Calculated properties

Calculations on Si-site Fe (FeSi) in 4H-carborundum (at the h site of Si, total magnetic moment 3 μ_B for q = +1 and 4 μ_B for q = 0) with HISS (remark: the spin is unsure; such values missed their lab check) yield a Franck–Condon energy EFC in final charge state +1, from the ground-state geometry of initial charge state 0 of 0.31 eV, a S (q = +1, from the q = 0 geometry) of 4.6, an effective vibrational quantum ħΩ at charge +1 along the generalized coordinate Q between charge states +1 and 0 of 57 meV, a Franck–Condon energy EFC in final charge state 0, from the ground-state geometry of initial charge state +1 of 0.34 eV, a S (q = 0, from the q = +1 geometry) of 4.8 and an effective vibrational quantum ħΩ at charge 0 along the generalized coordinate Q between charge states +1 and 0 of 62 meV.
Calculations on an O atom (bonded to 1 In and 3 Zn; 2.56 Å from the defect) at interstitial H (charge -1; as H on metal; nearest metals Zn at 1.7 Å, Zn at 1.7 Å, Zn at 2.6 Å, In at 2.6 Å and In at 3.3 Å) in a-In-Zn-O (cation ratio In:Zn = 1:5) with LAK on r2SCAN geometries (remark: such values missed their lab check; a learned potential made the glass; usually not the lowest form at this charge; the sign means little, as η is near 1) yield a ¹⁷O quadrupole coupling constant (C_Q) of -3.68 MHz.
With optB86b-vdW on r2SCAN geometries, we obtain for Zr-site Sc (ScZr) in ZrB2 (zirconium boride) (P6/mmm, hexagonal) (remark: not checked against measurements; may not be converged with the cell's size) a solution energy of Sc relative to bulk Sc and bulk Zr of 0.05 eV.
Calculations on one impact of a neutral 15 eV Ar atom on rearranged form of bare β-Si3N4(0001) (incident along the normal, aimed at a point 0.1 Å from the middle of the widest gap between the top atoms, on a line that passes 0.24 Å from N 1.7 Å below the top and 1.54 Å from Si 1.9 Å below the top, slab at 0 K, depths below the host's highest atom, negative above it) with r2SCAN molecular dynamics (remark: one trajectory, not a mean) yield a rise in potential energy 1.3 fs into the simulation of -0.03 eV, a rise in potential energy 8.9 fs into the simulation of 0.26 eV, a rise in potential energy 16.8 fs into the simulation of 2.32 eV, a rise in potential energy 24.1 fs into the simulation of 6.29 eV, a rise in potential energy 28.2 fs into the simulation of 6.99 eV and a rise in potential energy 64.9 fs into the simulation of 9.24 eV.
Calculations on the removal of one surface atom as Rh(g) on F-adsorbed Rh(100) (θ = 13.9 F/nm², initially adsorbate-free surface) (1.15 nm^2 surface supercell) with RPBE//r2SCAN+rVV10 (remark: not checked against measurements; an upper bound) yield an E_rem, lowest value among the sites found, any ligands sourced from the surface of 5.13 eV.
Calculations on the dissociation of adsorbed Hf(NH3)F2 into adsorbed Hf(NH2)F2 and H on the Hf/N-terminated HfN(100) surface with rev-vdW-DF2 (remark: the barrier may be too low, as DFT didn't follow the whole path) yield a r(N···H) of the scissile bond in the transition structure of 1.37 Å, a magnitude of the TS imaginary frequency with the slab atoms held fixed of 1235 cm-1, a net QTAIM charge on the adsorbate in the transition state of -0.35 e and an E_ZPE(TS) − E_ZPE(IS) of -0.17 eV.
With r2SCAN molecular dynamics, we obtain for one impact of a neutral 50 eV Ar atom on (100) face of TiN with no adsorbed species (incident at 75° from the normal, on a line that passes 1.24 Å from N at the top and 1.97 Å from Ti 0.2 Å below the top, slab at 0 K, depths below the host's highest atom, negative above it) (remark: one trajectory, not a mean) a projectile depth d(t = 0.8 fs) of -4.14 Å, a projectile depth d(t = 5 fs) of -3.97 Å, a projectile depth d(t = 9.2 fs) of -3.80 Å, a projectile depth d(t = 13.4 fs) of -3.63 Å, a projectile depth d(t = 17.6 fs) of -3.47 Å and a projectile depth d(t = 21.8 fs) of -3.30 Å.
Calculations on S on O's site next to a vacancy of Zn in wurtzite ZnO (P63mc) (in its lowest form at each charge) with r2SCAN (remark: not checked against measurements) yield a (+/0) thermodynamic transition level above the valence band edge of 0.28 eV, a rate of change with pressure of ET − EV for the (+1/0) level of -35 meV/GPa and a pressure coefficient of the energy separation from the (+1/0) level up to the CBM of 45 meV/GPa.
With r2SCAN ΔSCF on r2SCAN+rVV10 geometries, we obtain for a surface Zr atom (bonded to 6 O, and to N of the adsorbate; 1.5 Å below the adsorbate-free surface's top heavy atom; one of 2 alike) beside intact adsorbed Sn(NMe2)4 on hydroxylated monoclinic ZrO2(-111), with 4.5 bridging OH per nm² (coverage 0.75 per nm²) (remark: its lab check passed, but had no case like this; its calibration, in a metal, may not carry over; a bond of the surface opens; less sure, as electrons probably drifted into a level that the hole pulls down; less sure for a transition metal in a compound) a Zr 3d5/2 core ionization energy (relative to the vacuum level of the surface with no adsorbate, calibrated using one experimental peak) of 186.00 eV.
With HSE06-D3(BJ)//r2SCAN+rVV10, we obtain for the etch step *OH + *OH → *O + H2O(g) (H2O forming from OH and a neighbouring OH; once the site has reacted with 2 HCl) on bare α-Al2O3(1-102) (1.22 nm² cell) (remark: the initial surface may have a lower form) a calculated thin-slab energy gap before the reaction step, taking surface states into account of 5.70 eV, an E_HOMO (slab, before reaction, vs. vacuum) of -8.18 eV and an E_LUMO − E_vac of the slab before reaction of -2.48 eV.
With ωB97X-D3(BJ), we obtain for the reactant complex of the gas-phase reaction Ru(dmpd)2 + C6H5OH → Ru(OC6H5)(dmpd) + Hdmpd (singlet; second reactant: a molecular model of a phenolic hydroxyl; surface modeled: an oxidised carbon mask, or a resist; Hdmpd: 2,4-dimethyl-1,3-pentadiene, dmpd: 2,4-dimethylpentadienyl) a distance between the Ru and C atoms whose bond is broken in the reaction of 2.16 Å, a Mayer bond order (MBO) of the Ru–C bond cleaved during the reaction of 2.83, a distance between the H and O atoms whose bond is broken in the reaction of 0.98 Å, a Mayer bond order (MBO) of the H–O bond cleaved during the reaction of 0.88, a separation of the ruthenium and oxygen atoms between which the reaction forms a bond of 3.73 Å and a bond order (Mayer) of the Ru–O bond formed on going from reactants to products of 0.00.
Calculations on the intermediate in the aqueous cleavage of the Si-N bond of Si(NH2)2(OH)-NHSiH3 (a cluster model of silicon nitride) by water (no further explicit waters, etchant at 1 mol/L, associative path; at this point: adduct) with B3LYP-D4/C-PCM yield a Si–N(leaving group) distance of 1.749 Å.
Calculations on one NO molecule in a-SiBCN containing 8 at.% H (Si28B24N54C8H10 cell) (at the bottleneck of one simulation cell, centered 1.73 Å from the nearest atom of the unperturbed glass, shortest guest–host contact O···H 2.03 Å) with r2SCAN+rVV10 (remark: not checked against measurements; the glass is a bond-switching model; the search can miss sites where the gas takes an electron or reacts; for the intact gas, which may also react with the glass; what the saddle joins is unconfirmed; the barrier is only a lower bound for its path; the top is approximate, as no saddle converged) yield an overall permeation barrier along the optimal minimum-energy path (MEP) through the glass, referenced to the isolated gas species of 0.10 eV, a diffusion barrier (highest point on the lowest-barrier path through the glass, relative to the lowest-energy site) of 0.60 eV and a ZPE correction to the activation energy of permeation of 0.04 eV.
Calculations on a single Co adatom on the Cu(100) surface whose outermost layer is one-quarter Pd with r2SCAN+rVV10 (remark: the added element's arrangement is assumed) yield an adatom–surface-atom exchange energy of -0.180 eV.
Calculations on Si-F hydrolysis of Si(SiH3)3-F by H2O (halogen-etched Si cluster model, aqueous) (1 additional explicit water molecule(s), neat water, direct mechanism without adduct) with B3LYP-D4/C-PCM (remark: this method missed its lab check) yield a free energy difference at 25 °C between the two points that fix the ωB97M-V barrier (upper minus lower) of 107.1 kJ mol⁻¹.
With HSE06, we obtain for an O vacancy with added H near the interface of amorphous Al2O3 on β-Ga2O3(-201) (depth in a-Al2O3 = 3.1 Å, relative to interface 1) (remark: one site in one model; the passivant doesn't stay bonded at the defect; its depth differs with its charge) a total spin moment in charge state +3 of 0.00 μB, a shortest interatomic distance from the H atom to a bonded neighbour, O, charge state +3 of 0.978 Å and an intrinsic atomic orbital (IAO) partial charge of H in charge state +3 of 0.39 e.
Calculations on a single C adatom on Ta(100) with PBEsol (remark: not checked against measurements) yield an energy of adsorption from the free atom (negative for stable adsorption) of -10.042 eV.
With harmonic transition-state theory on rev-vdW-DF2, we obtain for the fragmentation of surface-bound Mo(C6H6)2 into surface-bound Mo(C6H6) and C6H6 on the (001) face of beta-Mo2N terminated by molybdenum and nitrogen (remark: this method missed its lab check on barriers; an adsorbed state has a lower form, perhaps behind a barrier; the path may rise further; a lower path, on which other bonds change too, may exist; only an estimate, as no saddle converged) a 200 °C forward rate constant, log10(k/s⁻¹) of 0.3, a 300 °C forward rate constant, log10(k/s⁻¹) of 2.5 and a 400 °C forward rate constant, log10(k/s⁻¹) of 4.0.
With r2SCAN, we obtain for Ge,Ti-codoped polar orthorhombic ZrO2 (Pca2₁) with 6.25% Ge and 6.25% Ti on the cation sites (no applied stress, random alloy modelled by one Zr28Ge2Ti2O64 SQS, single-domain, axis convention: 1 the longest axis, 3 parallel to P on the fluorite-referenced branch) (remark: not checked against measurements; the polar phase is strongly distorted) a thin-film piezoelectric coefficient d33,f along c, substrate-clamped of -6.04 pm/V.
With rev-vdW-DF2, we obtain for the transition state for diffusion of F into the N-terminated ε-TaN(10-11) surface (Γ_F = 4.8 nm⁻² (4 atoms per cell), only the most weakly bound adatom displaced, between the most stable site 0–2.15 Å deep and the most stable site 2.15–4.3 Å deep) (remark: the saddle leads to a state with a displaced host atom) a maximum displacement of a substrate atom due to all F atoms in the supercell of 1.48 Å and an elastic energy stored in the cell's host lattice by all its fluorine atoms of 3.12 eV.
Calculations on a near-interfacial In vacancy in the Al2O3/In0.5Ga0.5As(001) heterostructure (As-terminated substrate) (8.4 Å deep in In0.5Ga0.5As at the lower interface 2, As-terminated In0.5Ga0.5As(001)/Al2O3, 4 As neighbours) with HISS (remark: one site in one model; a metastable level in HSE06; the defect moves or rebonds away from this site; a broken-symmetry spin state; the same calculation in HSE06 missed its lab check) yield a thermodynamic charge transition level ε(0/-1) referenced to the In0.5Ga0.5As valence band maximum of 0.18 eV.
With LAK on r2SCAN geometries, we obtain for an O atom (bonded to 4 In; 2.58 Å from the defect) at interstitial H (charge +1; as a hydroxyl; nearest metals In at 2.5 Å, Ga at 2.5 Å, In at 2.6 Å, In at 2.7 Å and Zn at 2.8 Å) in a-In–Ga–Zn–O with cation ratio In:Ga:Zn = 3:1:2 (remark: such values missed their lab check; a learned potential made the glass) a ¹⁷O quadrupole coupling constant (C_Q) of -2.16 MHz.
With ωB97X-D3(BJ), we obtain for the transition state of the gas-phase protolysis Cu(acac)2 + HN(CH3)2 → Cu(N(CH3)2)(acac) + Hacac (doublet path; Hacac: acetylacetone (enol), acac: acetylacetonate) an abs(ν_imag) of 66 cm-1, an overall charge on the first reactant's atoms by Hirshfeld (stockholder) partitioning of 0.02 e and a sum of atomic spin populations over the first reactant of 0.60.
With PBEsol, we obtain for the band of the antisymmetric deformation of CH3 bonded to Si (4 modes per cell) at the reacting site before the step O-H* + SiMe3(NMe2) → O-SiMe3* + HNMe2 on TMS-functionalized SiO2(101) (α-cristobalite, 2.4 OTMS and 2.4 OH per nm²) (supercell cross-section 1.6 nm²) (remark: such values missed their lab check in r2SCAN+rVV10; one of several forms of this termination) an intensity-weighted centroid of the harmonic frequencies of 1385 cm-1.